[r2SCAN] HfPtPdZn [I-4m2]: density of states N(E) averaged over approximately EF ± 0.2 eV = 0.282 states/eV per atom, average Fermi velocity = 3.093 10⁵ m/s, polarization-averaged intraband plasma energy = 2.245 eV, bare in-plane plasma frequency ωp,ab = 2.664 eV, c-axis unscreened plasma energy = 0.959 eV, product of resistivity and electron mean free path, averaged over directions = 44.34 10⁻¹⁶ Ω m²
[SCAN] Sc3GeTe2 [Immm], on the lattice of Sc3SiTe2: density of states N(E) averaged over approximately EF ± 0.2 eV = 0.393 states/eV per atom
[r2SCAN] Zr5Al2 [C2/m], pressurized to 6 GPa: density of states N(E) averaged over approximately EF ± 0.2 eV = 0.833 states/eV per atom
[HSEsol] Y6Al2N [Fm-3m] (remark: doubtful: the average over energy may be far from the value at the Fermi level itself, and can even change the other way): density of states N(E) averaged over approximately EF ± 0.2 eV = 0.677 states/eV per atom
[PBEsol] TaWAl2 [Pm]: density of states N(E) averaged over approximately EF ± 0.2 eV = 0.395 states/eV per atom, average Fermi velocity = 5.294 10⁵ m/s, Hill shear modulus = 81.89 GPa, E_VRH = 213.7 GPa, polarization-averaged intraband plasma energy = 4.632 eV, product of resistivity and electron mean free path, averaged over directions = 13.79 10⁻¹⁶ Ω m²
[r2SCAN] W4Ru [I4/mmm], in the unit cell of W4Ag: density of states N(E) averaged over approximately EF ± 0.2 eV = 1.110 states/eV per atom, polarization-averaged intraband plasma energy = 5.618 eV, bare in-plane plasma frequency ωp,ab = 5.647 eV, c-axis unscreened plasma energy = 5.559 eV, product of resistivity and electron mean free path, averaged over directions = 7.354 10⁻¹⁶ Ω m², ρ0λ within the basal plane = 7.212 10⁻¹⁶ Ω m²
[PBEsol] WNi2 [P6/mmm]: density of states N(E) averaged over approximately EF ± 0.2 eV = 0.784 states/eV per atom, average Fermi velocity = 4.212 10⁵ m/s, Hill shear modulus = 110.9 GPa, E_VRH = 293.9 GPa, C11 = 464.0 GPa, C12 = 225.9 GPa
[r2SCAN] AgPt3 [Pmmm], on the lattice of RhPt3: density of states N(E) averaged over approximately EF ± 0.2 eV = 1.182 states/eV per atom, average Fermi velocity = 3.152 10⁵ m/s
[BLYP] BaPtZn2Sn [I4mm]: density of states N(E) averaged over approximately EF ± 0.2 eV = 0.503 states/eV per atom
[r2SCAN] Ta2Ir [I4/mcm]: density of states N(E) averaged over approximately EF ± 0.2 eV = 0.820 states/eV per atom, polarization-averaged intraband plasma energy = 3.328 eV, bare in-plane plasma frequency ωp,ab = 3.235 eV, c-axis unscreened plasma energy = 3.508 eV, product of resistivity and electron mean free path, averaged over directions = 13.64 10⁻¹⁶ Ω m², ρ0λ within the basal plane = 14.34 10⁻¹⁶ Ω m²
[PBEsol] WNiB [Cmcm], in the unit cell of TaNiB: density of states N(E) averaged over approximately EF ± 0.2 eV = 0.523 states/eV per atom, polarization-averaged intraband plasma energy = 4.744 eV, product of resistivity and electron mean free path, averaged over directions = 10.39 10⁻¹⁶ Ω m²
[LDA] Ba2InO4 [I4/mmm]: density of states N(E) averaged over approximately EF ± 0.2 eV = 0.915 states/eV per atom